Within r²SCAN, orthorhombic Ti1 W1 Zr1 in Imma is found to have an interband ε2 at 0.5 eV of 119, an interband ε2 at 0.75 eV of 55, an interband ε2 at 1 eV of 31, an interband ε2 at 1.25 eV of 37, an interband ε2 at 1.5 eV of 29 and an interband ε2 at 2 eV of 27.

Within r²SCAN+rVV10, LaI2 in I4/mmm is found to have an interband ε2 at 3 eV of 0.61 and an interband ε2 at 5 eV of 5.7.

tetragonal Mo3 Nb2 V1 in P4/mmm was studied in r²SCAN, where its interband ε2 at 0.5 eV equals 61, its interband ε2 at 0.75 eV equals 36, its interband ε2 at 1 eV equals 31, its interband ε2 at 1.25 eV equals 32, its interband ε2 at 1.5 eV equals 30 and its interband ε2 at 2 eV equals 23.

Within r²SCAN, orthorhombic Cu1 Sb1 Se1 in Pnma is found to have an interband ε2 at 0.5 eV of 10, an interband ε2 at 0.75 eV of 8.1, an interband ε2 at 1 eV of 8.4, an interband ε2 at 1.25 eV of 9.8, an interband ε2 at 1.5 eV of 9.1 and an interband ε2 at 2 eV of 11.

tetragonal Ni1 Pt1 Zr4 in I422 was studied in r²SCAN, where its interband ε2 at 3 eV equals 15 and its interband ε2 at 5 eV equals 11.

Ca3ZnIn12 in P4/mmm was studied in r²SCAN, where its interband ε2 at 0.5 eV equals 126, its interband ε2 at 0.75 eV equals 114, its interband ε2 at 1 eV equals 78, its interband ε2 at 1.25 eV equals 49, its interband ε2 at 1.5 eV equals 33 and its interband ε2 at 2 eV equals 15.

Within r²SCAN, monoclinic Ni1 Si2 Ta2 in C2/m is found to have an interband ε2 at 3 eV of 16 and an interband ε2 at 5 eV of 12.

Within r²SCAN+rVV10, orthorhombic iodine (I) in Immm is found to have an interband ε2 at 3 eV of 0.04 and an interband ε2 at 5 eV of 0.01.

tetragonal In1 Mg4 Rh5 in P4/mmm was studied in r²SCAN, where its interband ε2 at 0.5 eV equals 45, its interband ε2 at 0.75 eV equals 24, its interband ε2 at 1 eV equals 14, its interband ε2 at 1.25 eV equals 12, its interband ε2 at 1.5 eV equals 13 and its interband ε2 at 2 eV equals 13.

CaHfNbIr2 in I-4m2 was studied in r²SCAN, where its interband ε2 at 3 eV equals 11 and its interband ε2 at 5 eV equals 12.

BaIrAl3 in Imma was studied in r²SCAN, where its interband ε2 at 3 eV equals 16 and its interband ε2 at 5 eV equals 7.1.

monoclinic In1 Ta4 in C2/m was studied in r²SCAN, where its interband ε2 at 3 eV equals 17 and its interband ε2 at 5 eV equals 14.

Within r²SCAN+rVV10, monoclinic Rb2 Se3 Te2 in C2/m is found to have an interband ε2 at 3 eV of 2.6 and an interband ε2 at 5 eV of 3.3.

cubic Cu1 Pd1 Pt1 Sc1 in F-43m was studied in r²SCAN, where its interband ε2 at 3 eV equals 12 and its interband ε2 at 5 eV equals 9.2.

LaAu2Al2 in I4/mmm was studied in r²SCAN, where its interband ε2 at 3 eV equals 11 and its interband ε2 at 5 eV equals 7.3.

Within r²SCAN, hexagonal Co1 In1 Zr1 in P-62m is found to have an interband ε2 at 3 eV of 19 and an interband ε2 at 5 eV of 9.2.

trigonal C1 S1 Ta2 Te1 in P3m1 was studied in r²SCAN+rVV10, where its interband ε2 at 0.5 eV equals 48, its interband ε2 at 0.75 eV equals 41, its interband ε2 at 1 eV equals 30, its interband ε2 at 1.25 eV equals 30, its interband ε2 at 1.5 eV equals 17 and its interband ε2 at 2 eV equals 11.

Within r²SCAN, La2Pd6GaSi in Pmmn is found to have an interband ε2 at 3 eV of 11 and an interband ε2 at 5 eV of 6.4.

Y8PtGa2 in C2/m was studied in r²SCAN, where its interband ε2 at 0.5 eV equals 63, its interband ε2 at 0.75 eV equals 41, its interband ε2 at 1 eV equals 33, its interband ε2 at 1.25 eV equals 28, its interband ε2 at 1.5 eV equals 25 and its interband ε2 at 2 eV equals 18.

Within r²SCAN, trigonal Li3 Nd1 Sb2 in P-3m1 is found to have an interband ε2 at 3 eV of 11 and an interband ε2 at 5 eV of 10.

Within r²SCAN, trigonal C1 Ga1 Nb1 Ta1 in P-3m1 is found to have an interband ε2 at 0.5 eV of 29, an interband ε2 at 0.75 eV of 26, an interband ε2 at 1 eV of 23, an interband ε2 at 1.25 eV of 22, an interband ε2 at 1.5 eV of 21 and an interband ε2 at 2 eV of 16.

Within r²SCAN, DyNiGe2 in Immm is found to have an interband ε2 at 3 eV of 16 and an interband ε2 at 5 eV of 12.

orthorhombic Al4 Ca2 Cu1 Pt1 in Amm2 was studied in r²SCAN, where its interband ε2 at 0.5 eV equals 70, its interband ε2 at 0.75 eV equals 35, its interband ε2 at 1 eV equals 25, its interband ε2 at 1.25 eV equals 17, its interband ε2 at 1.5 eV equals 18 and its interband ε2 at 2 eV equals 14.

orthorhombic Nb1 Ru3 Sc2 in Cmmm was studied in r²SCAN, where its interband ε2 at 0.5 eV equals 20, its interband ε2 at 0.75 eV equals 19, its interband ε2 at 1 eV equals 10, its interband ε2 at 1.25 eV equals 13, its interband ε2 at 1.5 eV equals 23 and its interband ε2 at 2 eV equals 28.

Within r²SCAN, hexagonal Al3 Y2 Zn1 in P63/mmc is found to have an interband ε2 at 0.5 eV of 59, an interband ε2 at 0.75 eV of 46, an interband ε2 at 1 eV of 30, an interband ε2 at 1.25 eV of 19, an interband ε2 at 1.5 eV of 17 and an interband ε2 at 2 eV of 21.

Within r²SCAN+rVV10, monoclinic Bi1 In1 S2 in C2/c is found to have an interband ε2 at 0.5 eV of 5.1, an interband ε2 at 0.75 eV of 1.5, an interband ε2 at 1 eV of 0.89, an interband ε2 at 1.25 eV of 0.83, an interband ε2 at 1.5 eV of 1.3 and an interband ε2 at 2 eV of 3.2.

MoPt2Ge3 in Pmc21 was studied in r²SCAN, where its interband ε2 at 3 eV equals 19 and its interband ε2 at 5 eV equals 14.

ScGa in I41/amd was studied in r²SCAN, where its interband ε2 at 3 eV equals 10 and its interband ε2 at 5 eV equals 11.

Sc6Sn2B in Fm-3m was studied in r²SCAN, where its interband ε2 at 0.5 eV equals 40, its interband ε2 at 0.75 eV equals 23, its interband ε2 at 1 eV equals 7.7, its interband ε2 at 1.25 eV equals 7.6, its interband ε2 at 1.5 eV equals 14 and its interband ε2 at 2 eV equals 18.

Within r²SCAN, monoclinic Au2 Ca2 Mg1 in C2/m is found to have an interband ε2 at 3 eV of 3.3 and an interband ε2 at 5 eV of 4.3.

V3Cr2B6 in Cmmm was studied in r²SCAN, where its interband ε2 at 0.5 eV equals 86, its interband ε2 at 0.75 eV equals 49, its interband ε2 at 1 eV equals 39, its interband ε2 at 1.25 eV equals 32, its interband ε2 at 1.5 eV equals 24 and its interband ε2 at 2 eV equals 20.

rhombohedral As1 Sc8 Si3 Te4 in R-3m was studied in r²SCAN, where its interband ε2 at 3 eV equals 11 and its interband ε2 at 5 eV equals 7.9.